{"compound": "amorphous-phase InGaZnO₄", "system": "Zn atom (neighbours O at 1.86, 1.88 and 1.98 Å; nearest metal Zn at 2.89 Å; 2.18 Å from the defect) at an O vacancy (charge +1; the missing O was bonded to 2 In, 1 Ga and 1 Zn; nearest metals Zn at 2.2 Å, In at 2.2 Å, In at 2.4 Å, Ga at 2.8 Å and Zn at 3.2 Å)", "method": "r2SCAN", "remark": "not checked against measurements; a learned potential made the glass; it may ionize in a larger cell; the isotropic part lacks core polarization; this form is never the stable one in HSE06", "isotropic part of the ⁶⁷Zn hyperfine interaction [MHz]": 36.4, "principal value of A(⁶⁷Zn) with the smallest magnitude [MHz]": 32.2, "⁶⁷Zn HFC tensor principal value of intermediate magnitude [MHz]": 35.0, "largest-magnitude principal value of the ⁶⁷Zn hyperfine tensor [MHz]": 42.1}